r²SCAN run on AuSiAs in C2, monoclinic (remark: signs depend on the cell's orientation) finished: piezoelectric constant e14 = -0.09 C m⁻², piezoelectric constant e16 = 0.09 C m⁻², piezoelectric constant e21 = 0.07 C m⁻², piezoelectric constant e22 = 0.13 C m⁻², piezoelectric constant e23 = 0.04 C m⁻², piezoelectric constant e25 = -0.14 C m⁻²
r2SCAN+U and HSE06 run on AlCrMoO6 in P42nm (remark: signs depend on the cell's orientation) finished: piezoelectric constant e15 = -0.59 C m⁻², piezoelectric constant e31 = -0.32 C m⁻², piezoelectric constant e33 = -0.15 C m⁻²
r2SCAN+U and HSE06 run on AgFeSe2O6 in Pna21, orthorhombic (remark: signs depend on the cell's orientation) finished: piezoelectric constant e15 = -0.04 C m⁻², piezoelectric constant e24 = -0.13 C m⁻², piezoelectric constant e31 = 0.06 C m⁻², piezoelectric constant e32 = 0.01 C m⁻², piezoelectric constant e33 = 0.03 C m⁻²
r²SCAN run on CsCN7 (cesium azidotetrazolate) in P212121, orthorhombic (remark: signs depend on the cell's orientation) finished: piezoelectric constant e14 = 0.07 C m⁻², piezoelectric constant e25 = 0.00 C m⁻², piezoelectric constant e36 = 0.01 C m⁻²
r²SCAN run on BaAlF5 (barium aluminum pentafluoride) in P212121, orthorhombic (remark: signs depend on the cell's orientation) finished: piezoelectric constant e14 = -0.13 C m⁻², piezoelectric constant e25 = 0.02 C m⁻², piezoelectric constant e36 = -0.15 C m⁻²
r2SCAN+U and HSE06 run on MoO(PO4) in Cc (remark: signs depend on the cell's orientation) finished: piezoelectric constant e31 = 0.05 C m⁻², piezoelectric constant e32 = -0.03 C m⁻², piezoelectric constant e33 = 1.07 C m⁻², piezoelectric constant e35 = 0.94 C m⁻²
r2SCAN+rVV10 and r2SCAN run on ordered Mg0.5Hg0.5Se in R3m, rhombohedral (remark: signs depend on the cell's orientation) finished: piezoelectric constant e15 = 0.12 C m⁻², piezoelectric constant e22 = 0.30 C m⁻², piezoelectric constant e31 = 0.17 C m⁻², piezoelectric constant e33 = -0.37 C m⁻²
r²SCAN run on MoN2 (molybdenum dinitride) in P-6m2, hexagonal (remark: signs depend on the cell's orientation) finished: piezoelectric constant e22 = -0.91 C m⁻²
r2SCAN+U and HSE06 run on BiMoO4 in Pnc2 (remark: signs depend on the cell's orientation) finished: piezoelectric constant e15 = 2.65 C m⁻², piezoelectric constant e24 = 2.75 C m⁻², piezoelectric constant e31 = 2.14 C m⁻², piezoelectric constant e32 = 2.62 C m⁻², piezoelectric constant e33 = 3.02 C m⁻²
r2SCAN+rVV10 and r2SCAN run on Na(CH4ON2)Cl·H2O in C2, monoclinic (remark: signs depend on the cell's orientation) finished: piezoelectric constant e14 = 0.01 C m⁻², piezoelectric constant e16 = -0.01 C m⁻², piezoelectric constant e21 = -0.08 C m⁻², piezoelectric constant e22 = -0.05 C m⁻², piezoelectric constant e23 = 0.00 C m⁻², piezoelectric constant e25 = 0.07 C m⁻²
r2SCAN+U and HSE06 run on magnesium tin vanadium oxide Mg2SnVO6 in P1, triclinic (remark: signs depend on the cell's orientation) finished: piezoelectric constant e11 = 0.57 C m⁻², piezoelectric constant e12 = 0.67 C m⁻², piezoelectric constant e13 = 0.44 C m⁻², piezoelectric constant e14 = -0.35 C m⁻², piezoelectric constant e15 = 0.89 C m⁻², piezoelectric constant e16 = -0.65 C m⁻²
r2SCAN+rVV10 and r2SCAN run on mercury beryllium telluride Hg3BeTe4 in I-42m, tetragonal (remark: signs depend on the cell's orientation) finished: piezoelectric constant e14 = -0.22 C m⁻², piezoelectric constant e36 = 0.00 C m⁻²
r²SCAN run on HgP2 in Pna21 (remark: signs depend on the cell's orientation) finished: piezoelectric constant e15 = 0.03 C m⁻², piezoelectric constant e24 = 0.05 C m⁻², piezoelectric constant e31 = -0.27 C m⁻², piezoelectric constant e32 = -0.25 C m⁻², piezoelectric constant e33 = -0.07 C m⁻²
r2SCAN+rVV10 and r2SCAN run on Ga7Te10 in R32 (remark: signs depend on the cell's orientation) finished: piezoelectric constant e11 = -0.02 C m⁻², piezoelectric constant e14 = 0.04 C m⁻²
r2SCAN+rVV10 and r2SCAN run on defect stannite ZnIn2Se4 in I-42m (remark: signs depend on the cell's orientation) finished: piezoelectric constant e14 = -0.23 C m⁻², piezoelectric constant e36 = -0.23 C m⁻²
r²SCAN run on barium bismuth oxide Ba8Bi4O17 in P1, triclinic (remark: signs depend on the cell's orientation) finished: piezoelectric constant e31 = 0.09 C m⁻², piezoelectric constant e32 = -0.13 C m⁻², piezoelectric constant e33 = 0.44 C m⁻², piezoelectric constant e34 = -0.05 C m⁻², piezoelectric constant e35 = -0.08 C m⁻², piezoelectric constant e36 = -0.14 C m⁻²
r²SCAN run on strontium niobium vanadium oxide SrNbVO6 in P3, trigonal (remark: signs depend on the cell's orientation) finished: piezoelectric constant e11 = -0.21 C m⁻², piezoelectric constant e14 = -0.07 C m⁻², piezoelectric constant e15 = 0.30 C m⁻², piezoelectric constant e22 = 0.25 C m⁻², piezoelectric constant e31 = 0.27 C m⁻², piezoelectric constant e33 = 0.25 C m⁻²
r2SCAN+rVV10 and r2SCAN run on AlPSe4 in P-42c, tetragonal (remark: signs depend on the cell's orientation) finished: piezoelectric constant e14 = -0.03 C m⁻², piezoelectric constant e36 = -0.09 C m⁻²
r²SCAN run on Zr2FePtBi2 in I-42d (remark: signs depend on the cell's orientation) finished: piezoelectric constant e14 = 0.77 C m⁻², piezoelectric constant e36 = 1.41 C m⁻²
r2SCAN+U and HSE06 run on Mn6O7F5 in Cm (remark: signs depend on the cell's orientation) finished: piezoelectric constant e31 = 0.21 C m⁻², piezoelectric constant e32 = 0.00 C m⁻², piezoelectric constant e33 = 0.22 C m⁻², piezoelectric constant e35 = -0.12 C m⁻²
r²SCAN run on CsCdPO4 (cesium cadmium orthophosphate) in P21, monoclinic (remark: signs depend on the cell's orientation) finished: piezoelectric constant e34 = 0.12 C m⁻², piezoelectric constant e36 = 0.08 C m⁻²
r²SCAN run on CsNa3P4O12·4H2O in Imm2 (remark: signs depend on the cell's orientation) finished: piezoelectric constant e15 = -0.16 C m⁻², piezoelectric constant e24 = -0.09 C m⁻², piezoelectric constant e31 = -0.21 C m⁻², piezoelectric constant e32 = -0.02 C m⁻², piezoelectric constant e33 = -0.23 C m⁻²
r2SCAN+U and HSE06 run on MnZn2SbO6 in P1, triclinic (remark: signs depend on the cell's orientation) finished: piezoelectric constant e21 = -0.06 C m⁻², piezoelectric constant e22 = -0.33 C m⁻², piezoelectric constant e23 = -0.11 C m⁻², piezoelectric constant e24 = 0.35 C m⁻², piezoelectric constant e25 = 0.02 C m⁻², piezoelectric constant e26 = -0.01 C m⁻²
r2SCAN+rVV10 and r2SCAN run on YKGeS4 in P21, monoclinic (remark: signs depend on the cell's orientation) finished: piezoelectric constant e34 = -0.06 C m⁻², piezoelectric constant e36 = 0.03 C m⁻²
r2SCAN+rVV10 and r2SCAN run on Al2S3 (aluminium sulphide) in Cmc21, orthorhombic (remark: signs depend on the cell's orientation) finished: piezoelectric constant e15 = -0.26 C m⁻², piezoelectric constant e24 = -0.08 C m⁻², piezoelectric constant e31 = -0.24 C m⁻², piezoelectric constant e32 = -0.04 C m⁻², piezoelectric constant e33 = 0.21 C m⁻²
PBEsol+U run on silver iron fluoride Ag3FeF8 in P1, triclinic (remark: signs depend on the cell's orientation) finished: piezoelectric constant e31 = 0.00 C m⁻², piezoelectric constant e32 = 0.00 C m⁻², piezoelectric constant e33 = 0.08 C m⁻², piezoelectric constant e34 = 0.02 C m⁻², piezoelectric constant e35 = -0.01 C m⁻², piezoelectric constant e36 = -0.01 C m⁻²
r²SCAN run on Cu2SiTe2Se in Cmc21, orthorhombic (remark: signs depend on the cell's orientation) finished: piezoelectric constant e15 = 0.06 C m⁻², piezoelectric constant e24 = 0.17 C m⁻², piezoelectric constant e31 = 0.06 C m⁻², piezoelectric constant e32 = -0.06 C m⁻², piezoelectric constant e33 = -0.51 C m⁻²
r²SCAN run on chalcopyrite SnBeAs2 (remark: signs depend on the cell's orientation) finished: piezoelectric constant e14 = -0.07 C m⁻², piezoelectric constant e36 = -0.07 C m⁻²
r2SCAN+rVV10 and r2SCAN run on Sr4GeP4 in P-43n (remark: signs depend on the cell's orientation) finished: piezoelectric constant e14 = 0.07 C m⁻²
r2SCAN+rVV10 and r2SCAN run on GeSe2 (germanium(IV) selenide) in Fdd2, orthorhombic (remark: signs depend on the cell's orientation) finished: piezoelectric constant e15 = 0.08 C m⁻², piezoelectric constant e24 = 0.05 C m⁻², piezoelectric constant e31 = 0.17 C m⁻², piezoelectric constant e32 = -0.06 C m⁻², piezoelectric constant e33 = 0.06 C m⁻²
r²SCAN run on ScYSi2O7 in C2, monoclinic (remark: signs depend on the cell's orientation) finished: piezoelectric constant e34 = 0.64 C m⁻², piezoelectric constant e36 = -0.23 C m⁻²